dissociation of adsorbed NiCl₂ into adsorbed NiCl and adsorbed Cl on Ni-terminated δ-Ni₂Si(100), axes ordered b < a < c, at a N(CH₃)₂ precoverage of 3.8 nm⁻² (simulation cell of 1.05 nm² in the surface plane) was studied in r²SCAN+rVV10//rev-vdW-DF2 (remark: this method puts whole depositions too far uphill; the surface itself rearranges; the layer rearranges into a higher form than its reference, and a lower one may exist; may include the slab's own magnetism), where its ΔEr (each adsorbed species calculated separately) equals -0.77 eV. the surface reaction Ni(CH₂CHCH₂)* + H* → Ni* + CH₃CHCH₂* on the Al-terminated NiAl(100) surface was studied in RPBE//rev-vdW-DF2 (remark: this method puts whole depositions too far uphill), where its ΔEr (each adsorbed species calculated separately) equals 0.04 eV. The reaction Ti-O + HCl → Ti-Cl + H-O of one molecule with one Ti-O bond in SrTiO₃ in the amorphous state (arithmetic mean across 3 typical bonds) was studied in r²SCAN+rVV10 (remark: this method missed its lab check on reaction energies; a learned potential made the glass; the search is unsure in glasses with a metal; at some sites the attacked bond doesn't fully break; at some sites it includes a lasting rearrangement of the glass), where its reaction energy relative to the gas-phase molecule and the pristine glass (negative = exothermic) equals 0.04 eV. the reaction Pt(MeCp)(CH3)3* + H* → Pt(MeCp)(CH3)2* + CH4* on Pt(111) was studied in r²SCAN+rVV10//rev-vdW-DF2 (remark: this method puts whole depositions too far uphill; an adsorbate's ring lies on the surface, and has nearly left its metal), where its ΔEr (each adsorbed species calculated separately) equals -2.12 eV. Within PBE0-D3(BJ) on r²SCAN+rVV10 geometries, the reaction Ti-O + HBr → Ti-Br + H-O of one molecule with one Ti-O bond in amorphous TiO2 (lowest found in a search over such bonds) (remark: the same calculation in r2SCAN+rVV10 missed its lab check on reaction energies; a learned potential made the glass; the search is unsure in glasses with a metal; the attacked bond doesn't fully break) is found to have a reaction energy relative to the gas-phase molecule and the pristine glass (negative = exothermic) of -0.62 eV. the dissociation of adsorbed CH₃OH into adsorbed CH₂OH and H on Ru(0001) with 1.9 preadsorbed Cp ligands per nm² (simulation cell of 1.59 nm² in the surface plane) was studied in optB88-vdW//rev-vdW-DF2 (remark: not checked against measurements), where its ΔEr (each adsorbed species calculated separately) equals -0.08 eV. the reaction Si2H6* → SiH3SiH2* + H* on Si-terminated Mo3Si(110) precovered with 3.7 N(CH3)2 per nm² (1.35 nm² cell) was studied in rev-vdW-DF2 (remark: not checked against measurements; the layer rearranges into a higher form than its reference, and a lower one may exist; an adsorbate has partly split; an adsorbed state may be short-lived; the search may have missed a lower arrangement of the layer), where its ΔEr (each adsorbed species calculated separately) equals -0.28 eV. The reaction O-AlEt2* + OH → O-AlEt(CH2CH2)* + H2O (hydrogen abstraction by a radical; following O-H* + AlEt3 → O-AlEt2* + C2H6; the grafted Al is bonded to one O and one OH of the surface) on (101)-oriented alpha-cristobalite SiO₂ with a silanol number of 4.9 OH/nm2 (all single silanols) (periodic cell with a 1.63 nm² cross section) was studied in r²SCAN+rVV10 (remark: not checked against measurements), where its E_rxn (non-interacting reactants to non-interacting products) equals -1.01 eV, its pre-desorption reaction energy E_rxn (vs. separated reactants) equals -1.49 eV and its volatile by-product desorption energy equals 0.48 eV. the reaction step Ta(CH₃O)₄(NH₃)(ad) → Ta(CH₃OH)(CH₃O)₃(NH₂)(ad) over ε-TaN(101̄1) with nitrogen termination was studied in r²SCAN+rVV10//rev-vdW-DF2 (remark: this method puts whole depositions too far uphill), where its ΔEr (each adsorbed species calculated separately) equals 0.48 eV. Al(CH₃)F(ads) → Al(CH₃)(ads) + F(ads) on Al-terminated Ni₂Al₃(101̄1) was studied in optB88-vdW//rev-vdW-DF2 (remark: this method puts whole depositions too far uphill), where its ΔEr (each adsorbed species calculated separately) equals -0.30 eV. Within r²SCAN+rVV10//rev-vdW-DF2, the fragmentation of surface-bound Mo(NH₃)P(PF₃)₃ into surface-bound Mo(NH₃)P(PF₃)₂ and PF₃ on the (001) face of beta-Mo₂N terminated by molybdenum and nitrogen (remark: this method puts whole depositions too far uphill) is found to have a ΔEr (each adsorbed species calculated separately) of -1.04 eV. CH₃OH* → CH₂OH* + H* on Hf/N-terminated HfN(100) was studied in rev-vdW-DF2 (remark: not checked against measurements), where its ΔEr (each adsorbed species calculated separately) equals -0.20 eV. splitting of SiH₂Cl₂* into SiHCl₂* and H* on Si-terminated RhSi(011) in the MnP structure type, indexed with b < a < c, precovered by 12.6 Si per square nanometre (simulation cell of 1.58 nm² in the surface plane) was studied in rev-vdW-DF2 (remark: not checked against measurements; the search may have missed a lower arrangement of the layer), where its ΔEr (each adsorbed species calculated separately) equals -0.75 eV. H₂(ads) → 2 H(ads) on Mo(321) covered with 2.7 CH₂CHCH₂ nm⁻² (simulation cell of 1.11 nm² in the surface plane) was studied in r²SCAN+rVV10//rev-vdW-DF2 (remark: not checked against measurements), where its ΔEr (each adsorbed species calculated separately) equals -1.37 eV. The reaction Mg-O + NH3 → Mg-NH2 + H-O of one molecule with one Mg-O bond in MgSiO₃ in the amorphous state (arithmetic mean across 3 typical bonds) was studied in r²SCAN on r²SCAN+rVV10 geometries (remark: the same calculation in r2SCAN+rVV10 missed its lab check on reaction energies; a learned potential made the glass; the search is unsure in glasses with a metal; at some sites the attacked bond doesn't fully break), where its reaction energy relative to the gas-phase molecule and the pristine glass (negative = exothermic) equals 1.87 eV. Within rev-vdW-DF2 on r²SCAN+rVV10 geometries, the reaction La-O + HBr → La-Br + H-O of one molecule with one La-O bond in LaAlO₃ in the amorphous state (one site picked for a low TS, d(La–O) = 2.79 Å, CN(attacked La) = 6 O, CN(leaving O) = 4 La, ∠La–O–La = 87°, 127°, 130° to the bond) (remark: the same calculation in r2SCAN+rVV10 missed its lab check on reaction energies; a learned potential made the glass; other bonds change too; the search is unsure in glasses with a metal; the molecule falls apart with no barrier; the attacked bond doesn't fully break) is found to have a reaction energy relative to the gas-phase molecule and the pristine glass (negative = exothermic) of -0.81 eV. Within rev-vdW-DF2, the reaction Co(iPr-dad)2* → Co(iPr-dad)* + iPr-dad* on Co/Si-terminated CoSi(100) precovered with 15.4 Si per nm² (1.56 nm² cell, iPr-dad: 1,4-diisopropyl-1,4-diazabutadiene) (remark: this method puts whole depositions too far uphill; the surface itself rearranges; an adsorbed state may be short-lived; the layer rearranges into a higher form than its reference, and a lower one may exist; the layer is metastable) is found to have a ΔEr (each adsorbed species calculated separately) of -3.01 eV. Within optB88-vdW//rev-vdW-DF2, the dissociation step *CHC(O)CCO → *CHC(C)O + *CO on the (100) facet of Ir (remark: not checked against measurements) is found to have a ΔEr (each adsorbed species calculated separately) of -0.84 eV. N₂H₄(ads) → NH₂NH(ads) + H(ads) on Rh(111) with 1.3 nm⁻² of preadsorbed hexafluoroacetylacetonate (1.57 nm² cell, hfac: hexafluoroacetylacetonate) was studied in RPBE//rev-vdW-DF2 (remark: not checked against measurements), where its ΔEr (each adsorbed species calculated separately) equals -0.12 eV. the reaction Zr(CH3O)(MeCp)2* → Zr(MeCp)2* + CH3O* on Al-terminated D023-ZrAl3(110) was studied in optB88-vdW//rev-vdW-DF2 (remark: this method puts whole depositions too far uphill), where its ΔEr (each adsorbed species calculated separately) equals 0.21 eV. the CH₃CH(CH₃)NH* → CH₃CH(CH₃)N* + H* step on the (101) face of Al/Cu-terminated θ-CuAl₂ was studied in r²SCAN+rVV10//rev-vdW-DF2 (remark: not checked against measurements), where its ΔEr (each adsorbed species calculated separately) equals 0.03 eV. The reaction Al-O + HCl → Al-Cl + H-O of one molecule with one Al-O bond in amorphous Zr2Al2O7 (at one 1.74 Å bond picked for a low transition state, with the attacked Al bonded to 4 O, and the leaving O to 2 Al and 1 Zr at angles of 115° and 129° to the bond) was studied in r²SCAN on r²SCAN+rVV10 geometries (remark: the same calculation in r2SCAN+rVV10 missed its lab check on reaction energies; a learned potential made the glass; other bonds change too; the search is unsure in glasses with a metal; the molecule splits at another bond first; the attacked bond doesn't fully break), where its reaction energy relative to the gas-phase molecule and the pristine glass (negative = exothermic) equals 0.35 eV. The ligand transfer F* + AlH(CH3)2 → H* + AlF(CH3)2, which hands H to a top Al atom (originally bonded to 4 F and 2 O) on AlOF (amorphous) (lateral cell area of 1.39 nm²) was studied in rev-vdW-DF2//r²SCAN+rVV10 (remark: not checked against measurements; one site of one small amorphous model; the ligand ends on another atom; the starting site has a lower form), where its ΔE from the most strongly bound state found to the isolated products equals 1.92 eV. Within HSE06-D3(BJ)//r²SCAN+rVV10 with a CCSD(T) cluster correction, the reaction O-H* + O-GaMe2* → (O)2GaMe* + CH4 (later ligand exchange; following O-H* + GaMe3 → O-GaMe2* + CH4; the grafted Ga is bonded to one O and one OH of the surface) on OH- and H-passivated Si(100)-2×1 with one of each per dimer, lined up on opposite sides of the dimer row (periodic cell with a 1.18 nm² cross section) (remark: not checked against measurements) is found to have a ΔE_rxn (to separated products) of -0.15 eV, a reaction energy to the adsorbed products, before desorption of -0.33 eV and a volatile by-product desorption energy of 0.19 eV.